Calculated properties

Formula, Symmetry, Theory, E_f [eV atom⁻¹]
tetragonal ErRh2B2C, I4/mmm, GGA-PBEsol, -0.61